DD-PBE0 on HSE06 geometries predicts that Cu(Si) in zinc-blende SiC (3C, charge state 0, S = 3/2, approximately T_d symmetry) has a net spin on all the C atoms of 2.15 electrons, a net spin on all the Cu atoms of 0.67 electrons and a net spin on all the Si atoms of 0.18 electrons.
HSE06 hybrid DFT gives C on Si's site next to S on O's site in α-quartz SiO2 (P3221) (charge -1, spin 1/2, about C1 symmetry) (remark: a lower, rearranged state exists) a net spin on all the C atoms of 0.65 electrons, a net spin on all the O atoms of 0.31 electrons, a net spin on all the S atoms of 0.00 electrons and a net spin on all the Si atoms of 0.03 electrons.
HSE06 hybrid DFT predicts that Pd(C) in C (Fd-3m) (spin-1/2 defect with charge +1 in a roughly C_3v configuration) has a net spin on all the C atoms of 0.80 electrons and a net spin on all the Pd atoms of 0.20 electrons.